{"compound": "lanthanum diiodide", "system": "isolated sheet", "method": "GGA-PBEsol", "electronic DOS in a window of about ±0.2 eV centered on the Fermi energy [states/eV per atom]": 0.371}
{"compound": "hexagonal close-packed elemental tantalum", "method": "EAM (force field)", "remark": "doubtful: it relaxed to a cell whose proportions differ from the given one's by over 8%; without LO-TO splitting", "maximum zone-center phonon frequency (no LO-TO splitting) [1/cm]": 127}
{"compound": "hexagonal B2NP", "space_group": "P-6m2, hexagonal", "method": "vdW-DF2", "hole effective mass mh* harmonically averaged over directions [m_e]": 0.184}
{"compound": "GeSe", "system": "sheet, -2% biaxial strain in its plane", "method": "HSEsol", "remark": "doubtful: the k-points may have missed a band edge, or a crossing of bands", "calculated bandgap [eV]": 0.96}